Simulation summary

a TiW₃(1 0 3) slab in Immm was studied in r²SCAN, where its surface energy σ equals 3.42 J m-2.